DFT results

initially bare Cu(111), after adsorbing 9.1 N per nm², 0.66 nm² cell; RPBE//r2SCAN+rVV10 (remark: a rebuilt layer, which a real surface needn't reach; r2SCAN+rVV10 missed its lab check on level shifts); surface work function 4.76 eV; Δφ vs. the unmodified surface 0.10 eV
Mo [Im$\bar{3}$m, cubic], freestanding 2.9-nm-thick (110)-oriented thin film, 13-atomic-layer slab, ordered N adsorption on the top side at a coverage of 7.1 × 10¹⁴ atoms/cm²; PBEsol on rescaled r2SCAN geometries (remark: this method missed its lab check on elements' work functions); average work function of the top and bottom surfaces 5.10 eV
tungsten (110) surface, bare before adsorption, with 7.1 × 10¹⁴ Cl atoms/cm² adsorbed, lateral cell area of 0.85 nm²; r2SCAN+rVV10 (remark: this method missed its lab check on level shifts); surface work function 4.45 eV; Δφ vs. the unmodified surface -0.49 eV
Ru (0001), bare, full inhibitor layer of 1,3-dimethylimidazol-2-ylidene (bound by IMe → C5H7N2* + ½ H2), 1.57 nm² surface unit cell, packing density 3.8 molecules/nm²; r2SCAN+rVV10; work function (WF) 1.95 eV
adsorbed layer of NO on Al-terminated RuAl(100), simulation cell of 1.07 nm² in the surface plane; rev-vdW-DF2 (remark: the surface itself rearranges; at best metastable in rev-vdW-DF2; the program warned about an electronic state); work function Φ at 12.1 nm⁻² 5.50 eV; average Bader charge per adsorbate at a coverage of 12.1 nm⁻² -1.81 e
adlayer of NO on the Si-terminated (111) surface of C54 TiSi$_{2}$, simulation cell of 1.36 nm² in the surface plane; rev-vdW-DF2 (remark: at best metastable in rev-vdW-DF2; lies above a mixture of thinner and denser layers in rev-vdW-DF2); work function Φ at 5.9 nm⁻² 5.15 eV; average Bader charge per adsorbate at a coverage of 5.9 nm⁻² -2.03 e
overlayer of PF$_{3}$ on the Mo/N-terminated (001) surface of β-Mo$_{2}$N, simulation cell of 1.08 nm² in the surface plane; rev-vdW-DF2; work function Φ at 5.6 nm⁻² 4.95 eV; average Bader charge per adsorbate at a coverage of 5.6 nm⁻² -0.19 e
NiSi [Pnma], free-standing 0.84 nm thick (001) film, 12 atomic layers, both faces Si-terminated and cut 0.59 Å above the next Ni layer, with 5.9 O atoms/nm² adsorbed in an ordered layer on the top face; PBEsol on rescaled r2SCAN geometries (remark: this method missed its lab check on elements' work functions); average work function of the top and bottom surfaces 4.93 eV
adlayer of tmeda on Si-terminated CoSi2(111), 1.49 nm² cell, tmeda: tetramethylethylenediamine; rev-vdW-DF2; work function Φ at 0.7 nm⁻² 3.58 eV; average Bader charge per adsorbate at a coverage of 0.7 nm⁻² 0.01 e; work function Φ at 1.3 nm⁻² 2.79 eV; average Bader charge per adsorbate at a coverage of 1.3 nm⁻² -0.02 e; work function Φ at 2.7 nm⁻² 2.54 eV; average Bader charge per adsorbate at a coverage of 2.7 nm⁻² -0.05 e
NiAl [Pm-3m], free-standing 3 nm thick (100) film, 21 atomic layers, both faces Al-terminated; PBEsol on rescaled r2SCAN geometries (remark: this method missed its lab check on elements' work functions); WF 3.98 eV
atomic boron adsorbed as a layer on Ir(211), simulation cell of 1.09 nm² in the surface plane; rev-vdW-DF2 (remark: the surface itself rearranges); work function Φ at 11.0 nm⁻² 5.56 eV; average Bader charge per adsorbate at a coverage of 11.0 nm⁻² 0.21 e; work function Φ at 20.1 nm⁻² 5.34 eV; average Bader charge per adsorbate at a coverage of 20.1 nm⁻² 0.16 e
aluminum (100) surface, bare before adsorption, with 9.4 × 10¹⁴ F atoms/cm² adsorbed, lateral cell area of 1.27 nm²; r2SCAN+rVV10 (remark: a rebuilt layer, which a real surface needn't reach; this method missed its lab check on level shifts); surface work function 5.61 eV; Δφ vs. the unmodified surface 1.19 eV
Br adlayer on the mixed N/Ti-terminated TiN(100) surface, simulation cell of 1.07 nm² in the surface plane; rev-vdW-DF2; work function Φ at 0.9 nm⁻² 4.21 eV; average Bader charge per adsorbate at a coverage of 0.9 nm⁻² -0.66 e; work function Φ at 1.9 nm⁻² 4.96 eV; average Bader charge per adsorbate at a coverage of 1.9 nm⁻² -0.61 e; work function Φ at 2.8 nm⁻² 5.49 eV; average Bader charge per adsorbate at a coverage of 2.8 nm⁻² -0.58 e
layer of adsorbed (CH$_{3}$)$_{3}$CN on Mo/Si-terminated tetragonal MoSi$_{2}$(110), simulation cell of 1.61 nm² in the surface plane; rev-vdW-DF2 (remark: a forced packing, past saturation); work function Φ at 3.7 nm⁻² 3.00 eV; average Bader charge per adsorbate at a coverage of 3.7 nm⁻² -1.40 e